## substitutional Sb at a Si site of the coincidence interface joining Si-terminated CoSi$_{2}$(111) to N-terminated wurtzite AlN(000$\bar{1}$), most stable site, one solute atom per 1.10 nm², matched at 9:13 surface cells, rotated by 13.9°, AlN strained by 0.7% and 0.7%
DFT-r2SCAN results
remark: an idealized interface, with no sites tried inside the AlN
minimum Sb-Co distance from the solute: 2.43 Å
minimum Sb-Si distance from the solute: 2.78 Å
net atomic charge of the Sb solute (Bader): 0.29 e
site volume of the Sb solute from Voronoi tessellation: 17.2 Å³